Task: estimate the mBJ result for substitutional Nb on the Y site (Nb_Y) in M-YTaO4 (C2/c, No. 15) (site fraction 1/4).
Answer: net spin moment of the cell 2 μB and largest spin moment on one atom 1.650 μB

Task: estimate the r2SCAN meta-GGA result for CoPt2Ge4 (C2/m, No. 12).
Answer: density of states within about 0.2 eV of the Fermi level 0.318 states/eV per atom

Task: estimate the r2SCAN meta-GGA result for the (11-20) facet of CsAuF6 (R-3, No. 148) (film thickness 11.9 Å).
Answer: surface energy 0.1 J/m²

Q: What does vdW-DF2 give for CdSn2ZnTe4 (P-1)?
A: The density of states within about 0.4 eV of the Fermi level is 0.290 states/eV per atom.